hexagonal delafossite YCuO2 (+2.4% biaxial strain in (10-10), no Poisson relaxation) was studied in r²SCAN, where its mean nearest-neighbour (NN) spacing equals 1.964 Å, its shortest bond length from Cu to its first coordination sphere equals 1.851 Å and its first-shell Cu bond distance (max.) equals 1.851 Å.
rhombohedral La2NiCdO6 in R3, rhombohedral (R3-ordered, unlike-pair fraction 43%) was studied in PBEsol, where its formation enthalpy equals -2.13 eV/atom.
Within HSE06@PBE, trigonal Mg4S2SeTe in P3m1, trigonal ((0001) biaxial strain, ε = -1%) is found to have a calculated E_g^dir of 2.150 eV.
Within MS-PBEl, cubic HfPdNiAl in F-43m, cubic is found to have a formation enthalpy of -0.75 eV/atom.
Ta2Se3 in P21/m (+0.5% uniaxial strain along [100]) was studied in AM05, where its DOS within ~0.2 eV of E_F equals 0.429 states/eV per atom.
tetragonal Zr2SiGeO8 in I-4m2, tetragonal was studied in r²SCAN, where its G_Hill equals 97.99 GPa, its isotropic Young's modulus in the Voigt–Reuss–Hill (VRH) scheme equals 255.8 GPa, its second-order elastic constant C11 equals 393.3 GPa, its second-order elastic constant C12 equals 76.82 GPa and its second-order elastic constant C13 equals 149.6 GPa.
Within HSE06, tetragonal Fe5WSi4 in P4/mmm, tetragonal is found to have a second-order elastic constant C33 of 536.9 GPa, a second-order elastic constant C44 of 134.9 GPa, an isotropic Poisson ratio (VRH) of 0.284, a longitudinal sound velocity v_l (polycrystalline) of 7.465 km s⁻¹, a shear sound speed (polycrystalline) of 4.102 km s⁻¹ and a θ_D from the mean sound velocity of 621.9 K.
Fe3In2B2 in Cmmm (spins alternating (001) planes) was studied in r²SCAN, where its magnetic moment per atom equals 0.00 μB/atom.
orthorhombic PbHgSe2 in Amm2, orthorhombic (pressurized to 2 GPa) was studied in HSE06, where its DOS within ~0.2 eV of E_F equals 0.150 states/eV per atom and its average electron speed at the Fermi level equals 5.878 10⁵ m/s.
rhombohedral ZnTiF6 in R-3, rhombohedral was studied in r²SCAN, where its V/N equals 12.7 Å^3/atom.
A 2D slab of HfTaS2Se2 (+4.8% in-plane biaxial strain) was studied in PBEsol, where its calculated bandgap energy equals 0.00 eV.
NaLiSc2S4 in P3m1 (-4.5% biaxial strain in the (0001) plane) was studied in HSE06, where its strain along the (0001) plane normal equals 2.100 %.
hexagonal Ti4PbSn in P-6m2, hexagonal (keeping the Ti4GaSn lattice) was studied in PBEsol, where its reflectivity at 589 nm equals 55.05 %, its real refractive index (589 nm) equals 3.279, its extinction coefficient at 589 nm equals 3.297, its real refractive index (193 nm) equals 2.182 and its extinction coefficient at 193 nm equals 2.189.
Within Hartree-Fock, CaSnC2O6 in R-3 (-1.5% biaxial strain in the (0001) plane) is found to have a calculated E_g^dir of 11.38 eV.
PbO2 in Pnma (+3% uniaxial strain along [010]) was studied in PBEsol, where its E_strain equals 4.157 meV atom⁻¹ and its uniaxial stress σ (positive in tension) equals 3.381 GPa.
Within r²SCAN, La4Pd3Rh in Cm (Cc order) is found to have a formation enthalpy of -0.85 eV/atom.
Within rigid-ion Morse (force field), orthorhombic Sc2O3 in Pbca, orthorhombic ((100) biaxial strain, ε = +3.6%) is found to have an E_strain of 29.92 meV atom⁻¹ and a ⟨σ_∥⟩ (tension positive) of 10.84 GPa.
CrPt3S8 in C2/m was studied in BEEF-vdW, where its magnetic moment per atom equals 0.21 μB/atom.
Within SevenNet-l3i5 (machine-learned potential), trigonal Sr2LaFe3O9 in P-3m1, trigonal ((0001) biaxial strain, ε = +1%) is found to have a V/N of 12.2 Å^3/atom.
Within PBEsol, trigonal Y2Se3 in P-3m1, trigonal ([1-100]–[0001] shear strain: +0.75%) (remark: doubtful) is found to have an average electron effective mass of 0.38 mₑ.
Within r²SCAN, orthorhombic Mn3Ir4Ga in Pmmm, orthorhombic (-2.4% biaxial strain in (001), no Poisson relaxation) is found to have a magnetic moment per atom of 1.25 μB/atom.
Within r²SCANh, monoclinic KAuCdS2 in P2/c, monoclinic (uniaxially strained by +1% along [100]) is found to have a calculated bandgap energy of 2.94 eV.
rhombohedral ScAl2BN4 in R3m, rhombohedral was studied in r²SCAN, where its average electron effective mass equals 3.04 mₑ.
Within GFN1-xTB (tight binding), tetragonal TiNb9 in P4/mmm, tetragonal is found to have a lowest q = 0 optical phonon frequency ν_opt (minus sign if imaginary) of 47.06 cm⁻¹.